Calculated properties

* tetragonal Ga2NbTa2 (P4/mbm), substitutional W impurity at the Ta site (W_{Ta}), 1 in 12: r2SCAN meta-GGA unit-cell parameter a 6.861 Å, lattice parameter c 3.495 Å, avg. dopant–NN distance (6 neighbors) 2.665 Å, ΔV/V (per-atom volumes) -0.519 %